Computed values

1. Sr5Al9 (R-3m): r²SCAN Sr RMS displacement per axis at 298 K 0.103 angstrom, Al RMS displacement per axis at 298 K 0.099 angstrom